First-principles data

ScTiN2 [P4/mmm] by r2SCAN => wavelength (dip in reflectance) 650 nm, reflectance (dip in reflectance) 15 %
Ca2MgAu3Ge4 [P-4m2, No. 115] by r2SCAN => wavelength (dip in reflectance) 470 nm, reflectance (dip in reflectance) 43 %